Calculated properties

1. tetragonal Y₂Ru₅AlSi₂ (space group P4/mbm): r²SCAN reflectance (450 nm) 46 %, reflectance (550 nm) 43 %, reflectance (633 nm) 42 %, reflectance (650 nm) 42 %
2. Hf2IrGe (space group P21/m): r²SCAN reflectance (450 nm) 43 %, reflectance (550 nm) 47 %, reflectance (633 nm) 50 %, reflectance (650 nm) 50 %
3. tetragonal Ca₂Rh₄GaSn₃ (space group P-4m2): r²SCAN reflectance (450 nm) 51 %, reflectance (550 nm) 56 %, reflectance (633 nm) 61 %, reflectance (650 nm) 63 %
4. orthorhombic La₂NiRh (space group Amm2): r²SCAN reflectance (450 nm) 55 %, reflectance (550 nm) 58 %, reflectance (633 nm) 58 %, reflectance (650 nm) 57 %
5. tetragonal Ag₂ZnGa (space group P4/mmm): r²SCAN reflectance (450 nm) 75 %, reflectance (550 nm) 74 %, reflectance (633 nm) 76 %, reflectance (650 nm) 76 %
6. trigonal Ca₃Ni₂Cu₂Sb₄ (space group P-3m1): r²SCAN reflectance (450 nm) 41 %, reflectance (550 nm) 36 %, reflectance (633 nm) 28 %, reflectance (650 nm) 30 %
7. tetragonal CaPdAl₃ (space group I4mm): r²SCAN reflectance (450 nm) 51 %, reflectance (550 nm) 64 %, reflectance (633 nm) 70 %, reflectance (650 nm) 70 %
8. tetragonal Zr₅BiAs₂ (space group I4/mcm): r²SCAN reflectance (450 nm) 42 %, reflectance (550 nm) 45 %, reflectance (633 nm) 52 %, reflectance (650 nm) 53 %
9. monoclinic Ag₃Au₂Zn₄ (space group C2/m): r²SCAN reflectance (450 nm) 51 %, reflectance (550 nm) 77 %, reflectance (633 nm) 93 %, reflectance (650 nm) 94 %
10. orthorhombic YZnGa (space group Imm2): r²SCAN reflectance (450 nm) 41 %, reflectance (550 nm) 41 %, reflectance (633 nm) 53 %, reflectance (650 nm) 56 %
11. tetragonal Sr₃LaMg₄ (space group P4/mmm): r²SCAN reflectance (450 nm) 54 %, reflectance (550 nm) 56 %, reflectance (633 nm) 54 %, reflectance (650 nm) 55 %
12. NaIn (space group Fd-3m): r²SCAN reflectance (450 nm) 69 %, reflectance (550 nm) 75 %, reflectance (633 nm) 66 %, reflectance (650 nm) 63 %